First-principles data

Q: What does r²SCAN+U give for La2MnHfO6 (space group P2_1/c, #14) (temperature: 300)?
A: The four-phonon scattering fraction for heat-carrying modes at 300 K from the Boltzmann transport equation with r2SCAN+U is 8.4 % and the phonon mean free path at 50% cumulative lattice thermal conductivity at 300 K (BTE, r2SCAN+U) is 35.9 nm.

Task: estimate the r²SCAN+U result for NiO (nickel oxide) (space group Fm-3m, #225) (temperature: 300).
Answer: four-phonon scattering fraction for heat-carrying modes at 300 K from the Boltzmann transport equation with r2SCAN+U 9.3 %, phonon mean free path at 50% cumulative lattice thermal conductivity at 300 K (BTE, r2SCAN+U) 161.1 nm and enhancement of lattice thermal conductivity by isotopic purification at 300 K (r2SCAN+U) 4.1 %

Task: estimate the r²SCAN+U result for ZnMoO2 (space group P4_2/mmc, #131) (temperature: 300).
Answer: four-phonon scattering fraction for heat-carrying modes at 300 K from the Boltzmann transport equation with r2SCAN+U 12.1 % and phonon mean free path at 50% cumulative lattice thermal conductivity at 300 K (BTE, r2SCAN+U) 52.9 nm

Task: estimate the r²SCAN+U result for mcconnellite (cuprous chromite) (temperature: 300).
Answer: four-phonon scattering fraction for heat-carrying modes at 300 K from the Boltzmann transport equation with r2SCAN+U 16.7 % and phonon mean free path at 50% cumulative lattice thermal conductivity at 300 K (BTE, r2SCAN+U) 119.0 nm

Q: What does r²SCAN+U give for Na4NiO3 (space group C2/m, #12)?
A: The four-phonon scattering fraction for heat-carrying modes at 300 K from the Boltzmann transport equation with r2SCAN+U is 11.0 %.

Q: What does r²SCAN+U give for FeSbO4 (iron antimonate) (space group Cmmm, #65) (temperature: 300)?
A: The four-phonon scattering fraction for heat-carrying modes at 300 K from the Boltzmann transport equation with r2SCAN+U is 4.0 % and the phonon mean free path at 50% cumulative lattice thermal conductivity at 300 K (BTE, r2SCAN+U) is 57.7 nm.

Task: estimate the r²SCAN+U result for La7Mo7O30 (space group R-3, #148) (temperature: 300).
Answer: four-phonon scattering fraction for heat-carrying modes at 300 K from the Boltzmann transport equation with r2SCAN+U 3.5 % and phonon mean free path at 50% cumulative lattice thermal conductivity at 300 K (BTE, r2SCAN+U) 26.1 nm

Task: estimate the r²SCAN+U result for MgMnAl2O6 (space group R3) (temperature: 300).
Answer: four-phonon scattering fraction for heat-carrying modes at 300 K from the Boltzmann transport equation with r2SCAN+U 2.4 % and phonon mean free path at 50% cumulative lattice thermal conductivity at 300 K (BTE, r2SCAN+U) 59.5 nm

Task: estimate the r²SCAN+U result for rhombohedral cuprous ferrite (temperature: 300).
Answer: four-phonon scattering fraction for heat-carrying modes at 300 K from the Boltzmann transport equation with r2SCAN+U 18.2 % and phonon mean free path at 50% cumulative lattice thermal conductivity at 300 K (BTE, r2SCAN+U) 92.5 nm

Task: estimate the r²SCAN+U result for LiAlCr4O8 (space group F-43m) (temperature: 300).
Answer: four-phonon scattering fraction for heat-carrying modes at 300 K from the Boltzmann transport equation with r2SCAN+U 2.7 % and phonon mean free path at 50% cumulative lattice thermal conductivity at 300 K (BTE, r2SCAN+U) 277.2 nm

Q: What does r²SCAN+U give for MgMnGe2O6 (space group R3, #146) (temperature: 300)?
A: The four-phonon scattering fraction for heat-carrying modes at 300 K from the Boltzmann transport equation with r2SCAN+U is 3.9 % and the phonon mean free path at 50% cumulative lattice thermal conductivity at 300 K (BTE, r2SCAN+U) is 73.8 nm.

Q: What does r²SCAN+U+rVV10 give for γ-nickel orthosilicate (temperature: 300)?
A: The four-phonon scattering fraction for heat-carrying modes at 300 K from the Boltzmann transport equation with r2SCAN+U is 2.9 % and the phonon mean free path at 50% cumulative lattice thermal conductivity at 300 K (BTE, r2SCAN+U) is 130.6 nm.

Q: What does r²SCAN+U+rVV10 give for TiV2Cl6 (space group P-31m, #162) (temperature: 300, grain: 20)?
A: The four-phonon scattering fraction for heat-carrying modes at 300 K from the Boltzmann transport equation with r2SCAN+U is 8.2 % and the phonon mean free path at 50% cumulative lattice thermal conductivity at 300 K (BTE, r2SCAN+U) is 36.0 nm.

Q: What does r²SCAN+U give for CsTlNi2Cr3O12 (space group P2_13, #198) (temperature: 300)?
A: The four-phonon scattering fraction for heat-carrying modes at 300 K from the Boltzmann transport equation with r2SCAN+U is 29.4 % and the phonon mean free path at 50% cumulative lattice thermal conductivity at 300 K (BTE, r2SCAN+U) is 0.7 nm.

Task: estimate the r²SCAN+U result for Ti5V2O13 (space group P-1) (temperature: 300).
Answer: four-phonon scattering fraction for heat-carrying modes at 300 K from the Boltzmann transport equation with r2SCAN+U 9.9 % and phonon mean free path at 50% cumulative lattice thermal conductivity at 300 K (BTE, r2SCAN+U) 29.0 nm

Task: estimate the r²SCAN+U result for Pb2MoO4 (space group P2_1/c, #14) (temperature: 300).
Answer: four-phonon scattering fraction for heat-carrying modes at 300 K from the Boltzmann transport equation with r2SCAN+U 12.2 % and phonon mean free path at 50% cumulative lattice thermal conductivity at 300 K (BTE, r2SCAN+U) 47.3 nm

Task: estimate the r²SCAN+U result for MnIn2O4 (space group Fd-3m) (temperature: 300, grain: 50).
Answer: four-phonon scattering fraction for heat-carrying modes at 300 K from the Boltzmann transport equation with r2SCAN+U 4.8 %, phonon mean free path at 50% cumulative lattice thermal conductivity at 300 K (BTE, r2SCAN+U) 211.8 nm and normalised phonon thermal conductivity κph/κph,bulk at grain size d = 50 nm and T = 300 K (r2SCAN+U) 29 %

Q: What does r²SCAN+U give for VSiO3 (space group R-3, #148) (temperature: 300)?
A: The four-phonon scattering fraction for heat-carrying modes at 300 K from the Boltzmann transport equation with r2SCAN+U is 1.6 % and the phonon mean free path at 50% cumulative lattice thermal conductivity at 300 K (BTE, r2SCAN+U) is 77.9 nm.

Task: estimate the r²SCAN+U result for CoCr(BO3)2 (space group R-3, #148) (temperature: 300).
Answer: four-phonon scattering fraction for heat-carrying modes at 300 K from the Boltzmann transport equation with r2SCAN+U 2.1 % and phonon mean free path at 50% cumulative lattice thermal conductivity at 300 K (BTE, r2SCAN+U) 77.5 nm

Task: estimate the r²SCAN+U result for SrW2O6 (space group Pbcn) (temperature: 300).
Answer: four-phonon scattering fraction for heat-carrying modes at 300 K from the Boltzmann transport equation with r2SCAN+U 4.7 % and phonon mean free path at 50% cumulative lattice thermal conductivity at 300 K (BTE, r2SCAN+U) 31.0 nm

Q: What does r²SCAN+U give for La2Cu2O5 (space group Pnma, #62) (temperature: 300)?
A: The four-phonon scattering fraction for heat-carrying modes at 300 K from the Boltzmann transport equation with r2SCAN+U is 7.5 % and the phonon mean free path at 50% cumulative lattice thermal conductivity at 300 K (BTE, r2SCAN+U) is 20.9 nm.

Q: What does r²SCAN+U give for ScMo(BO3)2 (space group R-3, #148) (temperature: 300)?
A: The four-phonon scattering fraction for heat-carrying modes at 300 K from the Boltzmann transport equation with r2SCAN+U is 3.5 % and the phonon mean free path at 50% cumulative lattice thermal conductivity at 300 K (BTE, r2SCAN+U) is 61.2 nm.

Task: estimate the r²SCAN+U result for Mg4VO5 (space group R-3m, #166) (temperature: 300).
Answer: four-phonon scattering fraction for heat-carrying modes at 300 K from the Boltzmann transport equation with r2SCAN+U 9.0 %, phonon mean free path at 50% cumulative lattice thermal conductivity at 300 K (BTE, r2SCAN+U) 24.7 nm and enhancement of lattice thermal conductivity by isotopic purification at 300 K (r2SCAN+U) 9.2 %

Q: What does r²SCAN+U give for Gd7Mo7O30 (space group R-3, #148) (temperature: 300)?
A: The four-phonon scattering fraction for heat-carrying modes at 300 K from the Boltzmann transport equation with r2SCAN+U is 13.1 % and the phonon mean free path at 50% cumulative lattice thermal conductivity at 300 K (BTE, r2SCAN+U) is 11.8 nm.